hydrogen-terminated silicon (110) surface (one H per topmost atom) after uptake of 2.4 HCl per square nanometer, recoil ejection of Cl from the surface, outward normal impulse on the chlorine atom, bound to 1 surface silicon atom and recessed 1.01 Å from the highest atom, recoil energy 9.322 eV, one trajectory in a 1.25 nm² cell at 0 K; r2SCAN molecular dynamics; potential energy change ΔV at 61.87 fs along the trajectory: 4.39 eV; potential energy change ΔV at 74.31 fs along the trajectory: 4.97 eV; potential energy change ΔV at 89.17 fs along the trajectory: 5.52 eV; potential energy change ΔV at 106.77 fs along the trajectory: 5.90 eV; potential energy change ΔV at 126.57 fs along the trajectory: 6.11 eV
amorphous form of Ga2O3, Ga atom (bonded to 4 O; 3.88 Å from the defect) at interstitial H (charge -1; as a hydroxyl; nearest metals Ga at 2.4 Å, Ga at 2.5 Å, Ga at 2.7 Å, Ga at 2.9 Å and Ga at 3.2 Å); LAK on r2SCAN geometries (remark: such values missed their lab check; a learned potential made the glass; metals trap two of the electrons; includes a lasting rearrangement of the glass); C_Q(⁷¹Ga): 15.5 MHz
interstitial H in amorphous In-Nb oxide (In:Nb = 5:1), charge -1, with H bonded to Nb at 1.84 Å, and 2.36 Å from the nearest O; r2SCAN (remark: a learned potential made the glass; this method's wavenumbers just missed their lab check); frequency of the highest harmonic H mode: 1622 1/cm; QTAIM charge of H: -0.50 e
alpha-Al2O3 (R-3c), magnesium–vacancy defect pair (Mg_{Al}–V_{Al}), most stable configuration of each charge state; HSE06 (remark: the pair may not be bound; the supercell may bias an open shell's anisotropy; not checked against measurements); lowest eigenvalue of the elastic dipole tensor in charge state -3, with the Fermi level at the VBM (positive for lattice expansion): 7.3 eV; intermediate principal component of the defect elastic dipole in charge state -3, Fermi energy at the valence-band maximum, positive for a defect that expands the host: 22.7 eV; maximum eigenvalue of the elastic dipole tensor P_ij for q = -3 and E_F = E_VBM (positive = expansive): 26.3 eV
α-cristobalite SiO2(101) with 4.9 single silanols per nm², band of the bend of OH bonded to Si (mixed with the rock of CH3 bonded to C; the higher in wavenumber of 2 such; one mode per cell) at the reacting site after the step O-HfCl3* + tBuOH → O-HfCl2(OtBu)* + HCl (earlier: HfCl4 binds at O-H and loses Cl as HCl), 1.6 nm² cell; rev-vdW-DF2 (remark: such values missed their lab check in r2SCAN+rVV10; the product may have lower forms); harmonic frequency ω: 1036 1/cm
bare (110)-oriented tantalum surface, P atom (bonded to 4 Ta of the surface) of reacted PH3 (split into P (on Ta) and 3 × H (on Ta)), coverage 0.81 × 10¹⁴ cm⁻²; r2SCAN ΔSCF on r2SCAN+rVV10 geometries (remark: its lab check passed, but had no case like this; other products may be lower); P 2p3/2 BE (vs. E_F, one-point calibration to experiment): 127.55 eV
bare (111)-oriented copper surface, intact adsorbed (di-sec-butylamino)silane, coverage 1.14 × 10¹⁴ cm⁻²; r2SCAN on r2SCAN+rVV10 geometries; surface work function in the presence of the adsorbate: 3.65 eV
P replacing one Si atom near the interface of the HfO2/Si(001) stack after H addition, interface 1 (HfO2 on the upper Si(001) face), 0.4 Å into the Si; HSE06 (remark: one site in one model; the passivant doesn't stay bonded at the defect; includes a wider rearrangement of the stack; not checked against measurements); binding energy with respect to atomic H (positive = exothermic binding), q = -1 → -1: 0.75 eV
HfO2 (Pca21), Zr on Hf's site next to interstitial H, charge +1, C1 symmetry, local vibrational mode: the 3rd highest of 3, a bend or wag of H across its bond to O; r2SCAN (remark: may lie within the host's longitudinal optical band); harmonic wavenumber shift Δν for ¹⁸O-for-¹⁶O substitution at one oxygen atom 0.97 Å from the defect's hydrogen: -2.1 1/cm
hydroxylated MgO(111) surface (13.1 bridging OH/nm²), band of the antisymmetric N-C stretch of CH3 bonded to N (3 modes per cell) at the reacting site after the step O-H* + Hf(NMe2)4 → O-Hf(NMe2)3* + HNMe2, 0.9 nm² per periodic cell; PBEsol (remark: such values missed their lab check in r2SCAN+rVV10; the product may have lower forms); intensity-weighted band center in the harmonic approximation: 1166 1/cm
Ir (Fm-3m), cleavage fracture along a (111) sheet of H_i defects, H coverage 7.82 atoms nm⁻² or 1 per 2 primitive 1×1 cells of the plane, no net cell charge, cut through a 2.22 Å interlayer gap, H embedded in the bulk before separation; r2SCAN; QTAIM atomic charge q(H): -0.01 e; closest H-Ir contact: 1.948 Å
near-interface Ga dangling bond (three N neighbours) with an extra O, SiO2 on polar-face Al0.25Ga0.75N, in the Al0.25Ga0.75N layer, 0.6 Å from its metal-polar (0001) boundary with SiO2 (interface 1); r2SCAN (remark: one site in one model; the site was built around H, so may be tight; a lower structure may be missing; the passivant doesn't stay bonded at the defect; the defect moves or rebonds away from this site; not checked against measurements); binding energy with respect to atomic O (positive = exothermic binding), q = +1 → +1: 2.76 eV; binding energy (BE) relative to gas-phase atomic O (E_F − E_VBM = 0 in Al0.25Ga0.75N, positive means bound): 2.76 eV
amorphous indium-gallium oxide (1:1 In:Ga), In atom (neighbours O at 2.05, 2.06, 2.08, 2.21 and 2.35 Å; nearest metal In at 3.01 Å; 2.61 Å from the defect) at interstitial H (charge +1; as a hydroxyl; nearest metals In at 2.6 Å, In at 2.6 Å, In at 3.0 Å, In at 3.4 Å and In at 3.4 Å); LAK ΔSCF on r2SCAN geometries (remark: not checked against measurements; a learned potential made the glass; without the cell's charged background, about 0.2 eV higher per unit of positive charge); ΔE_B(In 3d) with respect to the pristine-film In average: -0.02 eV
a 3-atom Zn cluster on bare NiAl(110), unreacted with the surface; RPBE (remark: the same calculation in r2SCAN+rVV10 missed its lab check); energy of the heaped or upright form relative to the flat-lying form: 0.15 eV
zinc-blende GaP (F-43m), N on P's site next to a vacancy of P, charge +1, atom: P with 4 Ga at 2.34 to 2.40 Å, 3.8 Å from the defect; r2SCAN ΔSCF (remark: such values missed their lab check, which had only other elements; one k-point can split like atoms by about 0.3 eV); ΔBE(P 2p) vs. defect-free bulk: 0.48 eV; P 2p initial-state CLS vs. defect-free bulk: 0.52 eV; final-state contribution to the P 2p core-level shift relative to the perfect crystal: -0.04 eV
hydroxylated (001) face of monoclinic-phase ZrO2 with bridge-bonded OH at an areal density of 7.5 nm⁻², band of the Zr-O stretch of O bonded to Mo and Zr (one mode per cell) at the reacting site after the step O-H* + MoO2Cl2 → O-MoO2Cl* + HCl, 1.1 nm² per periodic cell; rev-vdW-DF2 (remark: not checked against measurements; the product may have lower forms; less sure, as it couples to atoms that were held); infrared intensity per cell for polarization perpendicular to the surface: 2.3 km/mol
the reaction H2O2* → 2 OH* on Mo(110) precovered with 2.3 (EtCp) per nm², 1.75 nm² cell; harmonic transition-state theory on r2SCAN+rVV10//rev-vdW-DF2 (remark: the same calculation in rev-vdW-DF2 missed its lab check on clean surfaces' barriers; no saddle, as the path falls straight to the products); log10 of the reverse reaction rate per site in s⁻¹ at unit coverages and 300 °C: -35.7
reaction CuI* + Al* → AlI* + Cu* on Al/Cu-terminated η2-CuAl(001) (axes b < c < a); harmonic transition-state theory on optB88-vdW//rev-vdW-DF2 (remark: the same calculation in rev-vdW-DF2 missed its lab check on barriers); log10 of the forward reaction rate per site in s⁻¹ at unit coverages and 200 °C: 6.0; log10 of the forward reaction rate per site in s⁻¹ at unit coverages and 300 °C: 7.1; log10 of the forward reaction rate per site in s⁻¹ at unit coverages and 400 °C: 7.9; log10 of the reverse reaction rate per site in s⁻¹ at unit coverages and 300 °C: 10.6
reaction of aqueous OH⁻ and N(CH3)4⁺ with Si(SiH3)2(OH)-H that breaks its Si-H bond (a cluster representing silicon), 3 additional explicit water molecules, 1 M preassociated etchant, associative pathway; ωB97M-V/SMD//B3LYP-D4 (remark: this method missed its lab check; no saddle was found, so a constrained structure stands in for it); E_el(TS2, Si–H cleavage) − E_el(separated reactants): -21.9 kJ/mol
rutile SnO2 (P42/mnm), Se on O's site, neutral, Se relaxed off the site, averaged over directions; r2SCAN + T-matrix and Boltzmann transport (remark: this method missed its lab check); κ_ph (T = 300 K, n_def = 1 × 10¹⁷ cm⁻³): 47.1 W/(m K); lattice thermal conductivity at 300 K for a defect concentration of 1 × 10¹⁸ cm⁻³: 46.8 W/(m K); lattice thermal conductivity at 300 K for a defect concentration of 1 × 10¹⁹ cm⁻³: 44.4 W/(m K); lattice thermal conductivity at 300 K for a defect concentration of 1 × 10²⁰ cm⁻³: 32.1 W/(m K); 300 K lattice thermal conductivity at a defect density of 1E21 cm-3: 14.5 W/(m K)
gas-phase dissociative ionization e⁻ + Zr(NMe2)4 → Zr(NMe2)3 + NMe2⁺ (rearranged) + 2 e⁻; r2SCAN-D4//ωB97X-D3(BJ) (remark: not checked against measurements); thermochemical threshold at 0 K: 9.50 eV
gaseous Nb(NtBu)(NEt2)2, name: (tert-butylimido)bis(diethylamido)niobium; G0W0@ωB97X-D3(BJ)//ωB97X-D3(BJ) (remark: not checked against measurements); BE of occupied level 7 (levels counted from the highest, degeneracies grouped): 11.2 eV; BE of occupied level 8 (levels counted from the highest, degeneracies grouped): 11.7 eV; BE of occupied level 9 (levels counted from the highest, degeneracies grouped): 11.7 eV; BE of occupied level 10 (levels counted from the highest, degeneracies grouped): 12.1 eV; BE of occupied level 11 (levels counted from the highest, degeneracies grouped): 12.5 eV; BE of occupied level 12 (levels counted from the highest, degeneracies grouped): 12.8 eV
Si dangling bond (backed by one Ge, one O and one Si) with added OH near the interface of SiO2 on Si0.5Ge0.5(001) strained to Si, 0.7 angstroms inside the Si0.5Ge0.5 from interface 2; HSE06 (remark: one site in one model; shallow levels aren't counted; a lower structure may be missing); stable charge state across the Si0.5Ge0.5 band gap: 0.00 e
rhombohedral Bi2Te3 (R-3m), cobalt interstitial defect, optimal growth conditions for doping, Co at 0 eV on a chemical-potential scale where the pure element is 0; r2SCAN+rVV10 with HSE06 band edges (remark: a lower state may be missing; the defect may not keep this charge in a larger cell; not checked against measurements); formation energy in the +4 charge state with the Fermi level at the valence band maximum: 1.25 eV
Ge(100)-(2×1):H,OH (one OH and one H per dimer, every OH on the same side of the row) after substituting Cl for 3.1 OH per nm², removal of one surface atom as GeCl2(g), 1.28 nm² slab cell; HSE06//r2SCAN+rVV10 (remark: not checked against measurements; an upper bound); lowest removal energy found among the sites, with any ligands supplied by the surface: 4.07 eV
heterobilayer of ZrSSe over SnS2, stacked AbC BaC, with atomic planes S, Zr, Se from the bottom up in the upper layer, stacking listed bottom to top, anions in uppercase, layers strained to a common in-plane lattice constant; r2SCAN+rVV10 (remark: not checked against measurements); theoretical E_g: 0.9 eV
cubic Y2O3 (Ia-3), Ge on Y's site next to N on O's site, in its lowest form at each charge; HSE06 (remark: the supercell may bias an open shell's anisotropy; not checked against measurements); change in defect formation energy at -1.5% volumetric strain under hydrostatic deformation, charge state +1, Fermi level at the VBM: -118 meV; change in defect formation energy at +1.5% volumetric strain under hydrostatic deformation, charge state +1, Fermi level at the VBM: 104 meV; strain-induced change in formation energy of the defect in charge state +1 with the Fermi level at the valence band maximum, most favourable orientation, (001) biaxial strain of -2%: -237 meV; strain-induced change in formation energy of the defect in charge state +1 with the Fermi level at the valence band maximum, most favourable orientation, (001) biaxial strain of +2%: 129 meV; change in defect formation energy at -1% strain under uniaxial stress along [110] for charge state +1, most favorable orientation, Fermi level at the VBM: -63 meV; change in defect formation energy at +1% strain under uniaxial stress along [110] for charge state +1, most favorable orientation, Fermi level at the VBM: 6 meV
Co (P6_3/mmc), strained along the (0001) plane normal, no lateral cell relaxation; PBEsol (remark: past the first instability in PBEsol); ΔV/V_0 at 12% tensile strain: 12.0 %; ΔV/V_0 at 15% tensile strain: 15.0 %; ΔV/V_0 at 18% tensile strain: 18.0 %; ΔV/V_0 at 21% tensile strain: 21.0 %; ΔV/V_0 at 24% tensile strain: 24.0 %; ΔV/V_0 at 27% tensile strain: 27.0 %
La interstitial in a-Cu50Zr50, geometry-optimized from the largest cavities, site average; RPBE on r2SCAN geometries (remark: the same calculation in r2SCAN missed its lab check; a learned potential made the glass; single hops understate the barrier to diffusion); minimum single-hop barrier: 1.34 eV
3C-SiC (F-43m), Co on Si's site, 3C polytype, charge -1, spin 2, about D2d symmetry, nucleus: Si with 4 C at 1.85 to 1.89 Å, 3.08 Å from the atom with the most spin, mean of 8 alike; HSE06 (remark: the isotropic part lacks core polarization); ²⁹Si principal hyperfine coupling constant (smallest in magnitude): -0.44 MHz; ²⁹Si principal hyperfine coupling constant (intermediate in magnitude): -0.72 MHz; ²⁹Si A-tensor eigenvalue of greatest magnitude: -1.88 MHz
5-atom antimony nucleus on the clean TaC(100) surface, most stable isomer not lying flat on the surface; r2SCAN+rVV10; min. d(Sb–Sb), intracluster: 2.98 Å; minimum distance to surface C atoms: 2.57 Å; net Bader charge of the cluster: -0.52 e; total Hirshfeld spin moment of the cluster: 0.0 μB; adhesion energy relative to the free cluster frozen in its supported geometry (positive = bound): 6.85 eV
the aqueous cleavage of the Si-F bond of Si(SiH3)3-F (a cluster model of silicon after a halogen's etch) by acid hydrolysis with H3O⁺, 4 further explicit waters, etchant at 1 mol/L, associative path; r2SCAN-D4/SMD//B3LYP-D4 (remark: this method missed its lab check; no saddle was found, so a constrained structure stands in for it; probably too high, as the hydronium must stay beside the bond); activation free energy from the separated reactants to the first transition state (Si–O bond formation) at 25 °C: 77.3 kJ/mol